DFT results

In2Ga2S3Se (space group P3m1, trigonal), neutral Se-on-Ga antisite (Se_Ga) (site 2 of 2), supercell of 32 atoms by PBE+D3(BJ) (remark: doubtful) → net μ_spin per cell 0.990 μB, maximum local spin moment 0.283 μB
In3GaTeSe3 (space group P3m1), Ge substituting for In (next to 1 In and 3 Te), 1 in 12 by BLYP+D3(BJ) (remark: doubtful: the moment doesn't fit the electron count, so bands are partly filled on this k-mesh) → net μ_spin per cell 0.555 μB, maximum local spin moment 0.098 μB
ilmenite-type manganese metastannate, Nb atom occupying a Sn lattice site (Nb_Sn), 1 of 8 replaced by r²SCAN+rVV10 (remark: doubtful) → net μ_spin per cell 0.926 μB
GaAl5N6 (space group Cm), neutral Al vacancy (site 5 of 5), 36-atom cell by PBE → net μ_spin per cell 3 μB, maximum local spin moment 0.543 μB
ordered Ge0.375Si0.625 (space group Cm, monoclinic), neutral Ge-site vacancy (V_Ge) (site 3 of 3), supercell of 32 atoms by r²SCAN → net μ_spin per cell 1.991 μB, maximum local spin moment 0.125 μB
Li2MnCl4 (space group Fmmm, orthorhombic), neutral Cl-site vacancy (V_Cl) (5-fold site), supercell of 28 atoms by PBE (remark: doubtful) → net μ_spin per cell 0.071 μB, maximum local spin moment 4.226 μB
cubic SrF2 (space group Fm-3m), O substituting for F, 1 in 16 by r²SCAN → net μ_spin per cell 1 μB
MgScAlO4 (space group R3m, rhombohedral), Pb atom occupying an Al lattice site (Pb_Al), 1 of 4 replaced by PBE (remark: doubtful) → net μ_spin per cell 0.124 μB, maximum local spin moment 0.019 μB
ordered Zr0.5Ti0.5S2 (space group P-3m1, trigonal), neutral Ti-site vacancy (V_Ti), supercell of 24 atoms by PBE+D3(BJ) (remark: doubtful: the moment doesn't fit the electron count, so bands are partly filled on this k-mesh) → net μ_spin per cell 1.001 μB, maximum local spin moment 0.117 μB
MgCdSn2O6 (space group R3, rhombohedral), Al atom occupying a Sn lattice site (Al_Sn) (site 1 of 2), 25% Al substitution by PBE+D3(BJ) → net μ_spin per cell 1 μB, maximum local spin moment 0.114 μB
ZrHfS2Se2 (space group P-3m1, trigonal), Cl atom occupying a S lattice site (Cl_S), 1 of 8 replaced by PBE+D3(BJ) (remark: doubtful) → net μ_spin per cell 0.350 μB, maximum local spin moment 0.059 μB
Ge5Si (space group P3m1), P substituting for Si (site 2 of 2), 1 in 6 by PBEsol (remark: doubtful) → net μ_spin per cell 0.359 μB, maximum local spin moment 0.026 μB